At the r2SCAN (VASP, relaxed, k points: 4) level, the P-on-Si substitution with 1 Ti, 2 Ge and 2 Si neighbours at the a-Ti0.62(Si,Ge)0.38-on-Si0.5Ge0.5 contact (layer 2, site 3, sample 2) shows an E_seg relative to the bulk of -0.61 eV, a ΦBn shift of -0.180 eV and a dopant-induced volume change ΔV of 6.74 Å^3.

At the HSE06 with spin–orbit coupling level, P substituting for Si in plane 4 (site 4, 4 Si neighbors) at the a-Ti0.50Si0.50/Si interface, sample 14 shows an E_seg relative to the bulk of -0.39 eV and a ΦBn shift of -0.520 eV.

At the r2SCAN (our DFT code, on VASP's structure) level, boron replacing silicon at site 1 (surrounded by 2 Ge and 2 Si) in atomic layer 2 of sample 2 of an amorphous Ti0.33(Si,Ge)0.67 contact on Si0.5Ge0.5 shows an E_seg relative to the bulk of 0.13 eV and a ΦBn shift of 0.320 eV.

According to HSE06 with spin–orbit coupling, As substituting for Si in plane 4 (site 1, 4 Si neighbors) at the a-Ti0.50Si0.50/Si interface, sample 3 has an E_seg relative to the bulk of -0.15 eV and a ΦBn shift of -0.391 eV.

According to HSE06 with spin–orbit coupling, Sb for Si in plane 4 (site 6, with 4 Si as neighbours) at a contact of amorphous Ti0.50Si0.50 on Si, wide sample 6 has an E_seg relative to the bulk of -0.59 eV and a ΦBn shift of -0.428 eV.